PBEsol gives the La-In-Sn compound LaIn₂Sn [P4/mmm, No. 123] ((110) in-plane biaxial strain of +0.5%) (remark: doubtful: the k-mesh, or the interpolation on it, may be too coarse) a density of states within about 0.2 eV of the Fermi energy of 0.640 states/eV per atom and an average Fermi velocity of 4.842 10⁵ m/s.

PBEsol gives titanium niobium oxide (TiNbO₄) [Cmmm, No. 65] (+1% uniaxial strain parallel to [001]) a density of states within about 0.2 eV of the Fermi energy of 0.614 states/eV per atom.